Calculated properties

Compound; Space group; Functional; Average linear CTE at 300 K from full quasi-harmonic PBEsol calculations [ppm/°C]; Fraction of the positive contribution to thermal expansion canceled by modes with negative Grüneisen parameters at 300 K (PBEsol) [%]; experiment
epsilon-FeSi; P213; DFT (PBEsol); 7.7; 0.00; linear thermal expansion coefficient 13 10⁻⁶/K (298 K)
tetragonal NaGaTe2; #140; DFT (PBEsol); 39.1; 0.00; -